PET-OMAD-S (machine-learned potential) gives LiAgS (space group F4̄3m) an E_form of -0.68 eV atom⁻¹.